Computed values

formula & system & method & remark & ¹¹⁵In quadrupolar coupling constant C_Q [MHz] & EFG asymmetry parameter η \\
\hline
reduced-density amorphous InGaZnO$_{4}$ (ρ = 5.53 g cm⁻³) & In atom (bonded to 5 O at 2.04 to 2.29 Å), defect-free, quenched sample 2 & r2SCAN & such values missed their lab check, which had only other elements; a learned potential made the glass & 373 & 0.66 \\